Simulation summary

[r2SCAN+rVV10] Na3NdBi4 intermetallic (P4/mmm) (remark: 4f moments left out): total magnetic moment per atom = 0.00 Bohr magnetons per atom
[HSE06+D3] RbNaTe (P4/nmm): total magnetic moment per atom = 0.00 Bohr magnetons per atom
[DFT-r2SCAN] KSnAsS (P3m1): total magnetic moment per atom = 0.00 Bohr magnetons per atom
[DFT-r2SCAN] LiSbSe2 (Fd-3m): total magnetic moment per atom = 0.00 Bohr magnetons per atom